Simulation summary

crystal	symmetry	theory	energy of mixing from Ta2ZnBr6 and Ta2ZnCl6 in the C2/m structure [meV/atom]
ZnTa2Br2Cl4	C2/m	r2SCAN+D3(BJ)	13.52